DFT results

Q: What does r2SCAN+rVV10 give for Sb-121 Moessbauer spectrometry of MgSb₂Zr in Imm2?
A: The ⟨δ⟩ relative to InSb is 0.90 mm/s.

Q: What does r2SCAN give for Sb-121 Moessbauer spectrometry of aramayoite (Ag₃BiS₆Sb₂)?
A: The ⟨δ⟩ relative to InSb is -4.66 mm/s.

Task: estimate the r2SCAN+rVV10 result for the 121Sb Mössbauer spectrum of Ba3Sb4O in P21/c.
Answer: ⟨δ⟩ relative to InSb -0.84 mm/s

Task: estimate the r2SCAN result for Sb-121 Moessbauer spectrometry of AuMn₂PtSb₂ in R3m.
Answer: ⟨δ⟩ relative to InSb 0.50 mm/s